First-principles data

SO₃ (sulfur trioxide) [P2₁/c], (001) biaxial strain, ε = +3% by rev-vdW-DF2 => optical absorption threshold at 10 per micron 5.872 eV, power reflection coefficient at 589 nm 7.654 %, refractive index at a wavelength of 589 nm 1.765, Im(ñ) at 589 nm 0.000, refractive index at a wavelength of 193 nm 2.428, Im(ñ) at 193 nm 0.399
cubic antiperovskite Ca₃GeO, at a pressure of 2 GPa by LAK => optical absorption threshold at 10 per micron 1.164 eV, power reflection coefficient at 589 nm 33.15 %, refractive index at a wavelength of 589 nm 3.220, Im(ñ) at 589 nm 1.207, refractive index at a wavelength of 193 nm 1.142, Im(ñ) at 193 nm 1.506
SrBiO₃ [P2₁/c], (010) biaxial strain, ε = +3% by r²SCAN-L => optical absorption threshold at 10 per micron 1.170 eV, power reflection coefficient at 589 nm 14.59 %, refractive index at a wavelength of 589 nm 2.157, Im(ñ) at 589 nm 0.369, refractive index at a wavelength of 193 nm 1.530, Im(ñ) at 193 nm 1.352
CdBe₂S₃ [Cc], in the unit cell of MgBe₂S₃ by hybrid DFT (HSE06) => optical absorption threshold at 10 per micron 4.936 eV, power reflection coefficient at 589 nm 15.85 %, refractive index at a wavelength of 589 nm 2.323, Im(ñ) at 589 nm 0.000, refractive index at a wavelength of 193 nm 3.135, Im(ñ) at 193 nm 0.948
BeCaO₂ [I4̄2d], (001) biaxial strain, ε = +1% by revTPSS => optical absorption threshold at 10 per micron 5.686 eV, power reflection coefficient at 589 nm 10.49 %, refractive index at a wavelength of 589 nm 1.958, Im(ñ) at 589 nm 0.000, refractive index at a wavelength of 193 nm 2.546, Im(ñ) at 193 nm 0.681
La₂PbI₂ [R3̄m], (001) biaxial strain, ε = +0.5% by HSE06+D3 => optical absorption threshold at 10 per micron 1.109 eV, power reflection coefficient at 589 nm 24.16 %, refractive index at a wavelength of 589 nm 2.416, Im(ñ) at 589 nm 1.036, refractive index at a wavelength of 193 nm 1.700, Im(ñ) at 193 nm 1.901
YAlO₂S [P4mm], -3.6% biaxial strain parallel to (001), zero out-of-plane strain by hybrid DFT (HSE06) => optical absorption threshold at 10 per micron 5.569 eV, power reflection coefficient at 589 nm 12.33 %, refractive index at a wavelength of 589 nm 2.082, Im(ñ) at 589 nm 0.000, refractive index at a wavelength of 193 nm 2.728, Im(ñ) at 193 nm 0.427
BeCd₃Se₂Te₂ [Pmm2] by hybrid DFT (HSE06) => optical absorption threshold at 10 per micron 2.850 eV, power reflection coefficient at 589 nm 22.96 %, refractive index at a wavelength of 589 nm 2.831, Im(ñ) at 589 nm 0.149, refractive index at a wavelength of 193 nm 1.875, Im(ñ) at 193 nm 2.180
chalcopyrite MgSiAs2 [I-42d] by TASK => optical absorption threshold at 10 per micron 3.340 eV, power reflection coefficient at 589 nm 23.70 %, refractive index at a wavelength of 589 nm 2.898, Im(ñ) at 589 nm 0.000, refractive index at a wavelength of 193 nm 1.895, Im(ñ) at 193 nm 2.460
Ag₂GaBiGeO₆ [C2] by DFT-PBEsol => optical absorption threshold at 10 per micron 2.750 eV, power reflection coefficient at 589 nm 19.84 %, refractive index at a wavelength of 589 nm 2.606, Im(ñ) at 589 nm 0.002, refractive index at a wavelength of 193 nm 1.731, Im(ñ) at 193 nm 1.437
Cd₅S₄Se [I4/m], uniaxially strained by +1% along [001] by hybrid DFT (HSE06) => optical absorption threshold at 10 per micron 3.165 eV, power reflection coefficient at 589 nm 24.84 %, refractive index at a wavelength of 589 nm 2.987, Im(ñ) at 589 nm 0.004, refractive index at a wavelength of 193 nm 1.658, Im(ñ) at 193 nm 1.991
KBiTi2O6 [R3] by DFT (r2SCAN) => optical absorption threshold at 10 per micron 3.461 eV, power reflection coefficient at 589 nm 19.96 %, refractive index at a wavelength of 589 nm 2.615, Im(ñ) at 589 nm 0.000, refractive index at a wavelength of 193 nm 2.080, Im(ñ) at 193 nm 1.632
Sb₂TeO₆ [Aea2] by DSH => optical absorption threshold at 10 per micron 4.028 eV, power reflection coefficient at 589 nm 15.03 %, refractive index at a wavelength of 589 nm 2.266, Im(ñ) at 589 nm 0.001, refractive index at a wavelength of 193 nm 2.473, Im(ñ) at 193 nm 1.045
AgCuIn₂S₄ [I4̄2m], +3.38% [001]/[110] shear strain by hybrid DFT (HSE06) => optical absorption threshold at 10 per micron 2.934 eV, power reflection coefficient at 589 nm 19.30 %, refractive index at a wavelength of 589 nm 2.549, Im(ñ) at 589 nm 0.199, refractive index at a wavelength of 193 nm 2.450, Im(ñ) at 193 nm 1.282
titanite-type CaGe₂O₅ [C2/c], at a pressure of 16 GPa by hybrid DFT (HSE06) => optical absorption threshold at 10 per micron 6.645 eV, power reflection coefficient at 589 nm 8.441 %, refractive index at a wavelength of 589 nm 1.819, Im(ñ) at 589 nm 0.000, refractive index at a wavelength of 193 nm 2.135, Im(ñ) at 193 nm 0.122
InGaAl₈As₄P₆ [Pm] by TPSS => optical absorption threshold at 10 per micron 3.016 eV, power reflection coefficient at 589 nm 29.52 %, refractive index at a wavelength of 589 nm 3.379, Im(ñ) at 589 nm 0.015, refractive index at a wavelength of 193 nm 1.322, Im(ñ) at 193 nm 2.737
Sr₂OTe [P4/nmm] by GW (G₀W₀@PBEsol) => optical absorption threshold at 10 per micron 4.221 eV, power reflection coefficient at 589 nm 14.24 %, refractive index at a wavelength of 589 nm 2.212, Im(ñ) at 589 nm 0.000, refractive index at a wavelength of 193 nm 2.457, Im(ñ) at 193 nm 1.386
CaLa₂PbO₆ [R3̄] by hybrid DFT (HSE06) => optical absorption threshold at 10 per micron 4.901 eV, power reflection coefficient at 589 nm 11.06 %, refractive index at a wavelength of 589 nm 1.997, Im(ñ) at 589 nm 0.000, refractive index at a wavelength of 193 nm 2.218, Im(ñ) at 193 nm 0.234
Ga2Al3B3N8 [P-6m2] by r²SCAN+D3(BJ) => optical absorption threshold at 10 per micron 3.603 eV, power reflection coefficient at 589 nm 13.94 %, refractive index at a wavelength of 589 nm 2.192, Im(ñ) at 589 nm 0.023, refractive index at a wavelength of 193 nm 1.952, Im(ñ) at 193 nm 1.173
ZrSeTe [I2₁2₁2₁], uniaxially strained by +1% along [010] by hybrid DFT (HSE06) => optical absorption threshold at 10 per micron 2.342 eV, power reflection coefficient at 589 nm 25.99 %, refractive index at a wavelength of 589 nm 3.077, Im(ñ) at 589 nm 0.089, refractive index at a wavelength of 193 nm 1.442, Im(ñ) at 193 nm 1.290
monoclinic strontium aluminate, (010) biaxial strain, ε = -1% by DFT-PBEsol => optical absorption threshold at 10 per micron 5.675 eV, power reflection coefficient at 589 nm 7.745 %, refractive index at a wavelength of 589 nm 1.771, Im(ñ) at 589 nm 0.000, refractive index at a wavelength of 193 nm 2.190, Im(ñ) at 193 nm 0.255 [observed: unstrained SrAl2O4 (P21): refractive index 1.663 (at 589 nm, greatest principal value)]
InNbP2O8 [C2/m], at 9 GPa by hybrid DFT (HSE06) => optical absorption threshold at 10 per micron 1.807 eV, power reflection coefficient at 589 nm 21.84 %, refractive index at a wavelength of 589 nm 1.891, Im(ñ) at 589 nm 1.149, refractive index at a wavelength of 193 nm 1.872, Im(ñ) at 193 nm 1.036
K₂H₄CoTe₂O₁₀ [P1̄] by hybrid DFT (HSE06) => optical absorption threshold at 10 per micron 2.164 eV, power reflection coefficient at 589 nm 29.98 %, refractive index at a wavelength of 589 nm 3.396, Im(ñ) at 589 nm 0.276, refractive index at a wavelength of 193 nm 1.686, Im(ñ) at 193 nm 0.525
Rb₂Na₂Ag₂SbP [Pm] by DFT-PBEsol => optical absorption threshold at 10 per micron 1.452 eV, power reflection coefficient at 589 nm 38.38 %, refractive index at a wavelength of 589 nm 3.798, Im(ñ) at 589 nm 1.278, refractive index at a wavelength of 193 nm 0.880, Im(ñ) at 193 nm 1.157
KAgC₂N₂ [R3̄m] by hybrid DFT (HSE06) => optical absorption threshold at 10 per micron 4.742 eV, power reflection coefficient at 589 nm 5.570 %, refractive index at a wavelength of 589 nm 1.618, Im(ñ) at 589 nm 0.000, refractive index at a wavelength of 193 nm 1.968, Im(ñ) at 193 nm 0.342 [observed: KAgC2N2 (P-31c): refractive index 1.63 (at 589 nm, along c, 298 K)]
HfSn₂PtS₈ [P3m1], (0001) biaxial strain, ε = +1.2% by B1WC => optical absorption threshold at 10 per micron 2.495 eV, power reflection coefficient at 589 nm 28.89 %, refractive index at a wavelength of 589 nm 3.324, Im(ñ) at 589 nm 0.009, refractive index at a wavelength of 193 nm 2.713, Im(ñ) at 193 nm 1.852
TaVP2O10 [P4mm], at 6 GPa by DFT-PBEsol => optical absorption threshold at 10 per micron 2.178 eV, power reflection coefficient at 589 nm 22.00 %, refractive index at a wavelength of 589 nm 2.699, Im(ñ) at 589 nm 0.398, refractive index at a wavelength of 193 nm 1.550, Im(ñ) at 193 nm 1.133
La₂AlInO₆ [R3̄] by QSGW => optical absorption threshold at 10 per micron 7.441 eV, power reflection coefficient at 589 nm 10.31 %, refractive index at a wavelength of 589 nm 1.946, Im(ñ) at 589 nm 0.000, refractive index at a wavelength of 193 nm 2.306, Im(ñ) at 193 nm 0.000
PbGe2Br6 [C2/m] by DFT (LDA) => optical absorption threshold at 10 per micron 3.081 eV, power reflection coefficient at 589 nm 23.66 %, refractive index at a wavelength of 589 nm 2.894, Im(ñ) at 589 nm 0.007, refractive index at a wavelength of 193 nm 0.656, Im(ñ) at 193 nm 1.911
La₂MoWN₆ [R3] by hybrid DFT (HSE06) => optical absorption threshold at 10 per micron 2.571 eV, power reflection coefficient at 589 nm 34.91 %, refractive index at a wavelength of 589 nm 3.889, Im(ñ) at 589 nm 0.003, refractive index at a wavelength of 193 nm 1.948, Im(ñ) at 193 nm 1.443
Te₂O₂SeS [Pm], (001) biaxial strain, ε = +2% by r²SCAN+D3(BJ) => optical absorption threshold at 10 per micron 2.382 eV, power reflection coefficient at 589 nm 34.55 %, refractive index at a wavelength of 589 nm 3.836, Im(ñ) at 589 nm 0.239, refractive index at a wavelength of 193 nm 1.074, Im(ñ) at 193 nm 1.716
β-BaHfP₂O₈ by DD-RSH-CAM => optical absorption threshold at 10 per micron 9.210 eV, power reflection coefficient at 589 nm 4.982 %, refractive index at a wavelength of 589 nm 1.575, Im(ñ) at 589 nm 0.000, refractive index at a wavelength of 193 nm 1.679, Im(ñ) at 193 nm 0.000